Computed values

formula  space group  method  F_vib including zero-point energy at 50 K [meV atom⁻¹]  F_vib including zero-point energy at 100 K [meV atom⁻¹]  F_vib including zero-point energy at 200 K [meV atom⁻¹]  F_vib including zero-point energy at 298 K [meV atom⁻¹]  F_vib including zero-point energy at 600 K [meV atom⁻¹]  F_vib including zero-point energy at 1000 K [meV atom⁻¹]
bismuth magnesium titanium oxide (Bi2MgTiO6)  P1  r²SCAN  61  58  46  26  -72  -257